At the RPBE ΔSCF on r²SCAN+rVV10 geometries level, a surface Mo atom (bonded to O and 10 Mo, and to C of the adsorbate; 1.1 Å below the adsorbate-free surface's top heavy atom) beside intact adsorbed CF2 on Mo(110)-(2×1) with 0.5 ML of O in threefold hollow sites (0.89 nm⁻² coverage) (remark: its lab check passed, but had no case like this) shows a core-level Mo 3d5/2 binding energy (from the Fermi level, calibrated to one measured line) of 227.94 eV and a core-level Mo 3d5/2 binding-energy shift (relative to the substrate's own line) of 0.05 eV.